1. polar orthorhombic (Pca21) Hf0.5Zr0.5O2 with Gd on 6.25% of the cation sites, Ge on 3.12% of the cation sites and compensating vacancies on 1.56% of the O sites, stress-free, one quasi-random Zr15Hf14Gd2GeO63 cell, uniform polarization reversal with oxygen crossing the cation planes, through Pbcm: DFT (PBEsol) (remark: the same calculation in r2SCAN+rVV10 missed its lab check; real films switch at far lower fields) intrinsic coercive field from the maximum slope of the switching path, forward 19.4 MV/cm, intrinsic coercive field from max. dE/dP along the path, backward switching 17.9 MV/cm
2. Zn substituting for Al at the Σ3 (112)[1-10] symmetric tilt grain boundary in CsCl-type RuAl, 2.29 solute atoms per nm²: PBEsol + Landauer transport (remark: the same calculation in r2SCAN missed its lab check on pure metals' clean boundaries; may not be converged) RA_doped − RA_clean 0.037 fΩ m², resistance-area product 0.659 fΩ m², average electron reflection coefficient 47.4 %, Landauer conductance per unit cross-sectional area 0.7197 ×10¹⁵ S/m²
3. amorphous Al₂O₃ with one added Zn atom, lowest-energy site per supercell, averaged over supercells: r2SCAN+rVV10 on r2SCAN geometries (remark: not checked against measurements; a learned potential made the glass) trap level E_t − E_v (2+/0) 2.81 eV
4. Ru(0001), with a quarter layer of O in hcp hollows (2×2), Mo atom (bonded to O and 4 Cl, and to O of the surface) of intact adsorbed MoOCl4, coverage 0.99 per nm²: r2SCAN+rVV10 (remark: at best metastable, as a reacted form is lower) d_Mo-O 1.74 angstrom, smallest bonded Mo–Cl distance 2.29 angstrom, length of the longest molybdenum–chlorine bond 2.65 angstrom, length of the Mo-O bond to the substrate 2.06 angstrom, height along the surface normal, measured from the adsorbate-free slab's topmost heavy atom 1.5 angstrom